First-principles data

With r2SCAN+rVV10, we obtain for LaZnSi (space group P-6m2) a cell volume per atom of 22.4 A^3/atom.

Calculations on GaTiMg2 (space group #123) with DFT-r2SCAN yield a cell volume per atom of 17.8 A^3/atom.

With PET-MAD-S 1.6 (machine-learned potential), we obtain for CsKCd2AsP (space group C2/m) a cell volume per atom of 31.3 A^3/atom.

With BEEF-vdW, we obtain for NaLi2AgSr2S4 (space group Cm) a cell volume per atom of 22.8 A^3/atom.